Calculated properties

CoTe3 (Pnnm), (102) surface, no spin by r²SCAN+rVV10 → surface energy γ 0.5 J m-2